With r2SCAN+rVV10, we obtain for TlSrBr3 in R3c, rhombohedral a calculated bandgap of 4.43 eV.
With PET-OMat-S (machine-learned potential), we obtain for CsYTe2 in P-3m1 an elastic tensor component C44 of 14.28 GPa, an isotropic Poisson ratio (VRH) of 0.259, a longitudinal sound velocity v_l (polycrystalline) of 3.055 km/s, a shear sound speed (polycrystalline) of 1.741 km/s and a θ_D from elastic constants of 167.8 K.